First-principles data

Fe3Ir (#71)
functional: MACE-MPA-0 (machine-learned potential)
lowest zone-centre optic mode frequency (negative when imaginary): 108.9 1/cm

WPd (#129)
functional: PET-MAD-S 1.6 (machine-learned potential)
lowest zone-centre optic mode frequency (negative when imaginary): 102.7 1/cm

SrCaIr2Al6 (#38)
functional: PET-OMat-S (machine-learned potential)
lowest zone-centre optic mode frequency (negative when imaginary): 66.14 1/cm

BaMgO2 (#129)
functional: SevenNet-l3i5 (machine-learned potential)
lowest zone-centre optic mode frequency (negative when imaginary): 76.37 1/cm